Computed values

Compound  Space group  Case  Theory  Remark  γ$_{surf}$ [J m-2]
LaNi$_{2}$SnP  P4/nmm  (100) facet, 10.6-Å-thick slab  PBEsol  -  1.25
NbCo3Al2  P4/mmm  (101) surface, 10.6 Å film  LDA  doubtful: it includes the strain energy of another functional's geometry  3.06